{"compound": "monoclinic ZrTiO4", "space_group": "P2_1", "method": "GLLB-SC", "remark": "doubtful", "electron effective mass [m_0]": 3.52}
{"compound": "1T-TiS2", "space_group": "P-3m1", "system": "+2% biaxial strain in the (0001) plane, other dimensions held", "method": "GFN1-xTB (tight binding)", "remark": "doubtful: it relaxed to a cell whose proportions differ from the given one's by over 8%", "lowest Γ-point phonon frequency excluding acoustic modes (imaginary reported as negative) [1/cm]": 206.5}